Calculated properties

[Co(C2H3N3)2(H2O)4]³⁺ dissolved in water, octahedral, singlet, ligand bound by 2 ring N, protonated at ring N ×2; ligand, in any protonation state: 1,2,4-triazole by B3LYP-D4/C-PCM with no outer waters → Co–N(ring) distance 1.901 Å, shortest Co–O(water) distance 1.918 Å, maximum Co–O(water) bond length 1.949 Å
aqueous-phase [Co(CH2N5)(OH)(H2O)4]+, octahedral, singlet, ligand bound by 1 ring N; ligand, in any protonation state: 5-aminotetrazolate by B3LYP-D4/C-PCM with no outer waters (remark: a structure keeps a stray imaginary mode) → Co–N(ring) distance 1.882 Å, Co–OH bond length 1.837 Å, shortest Co–O(water) distance 1.933 Å, maximum Co–O(water) bond length 1.996 Å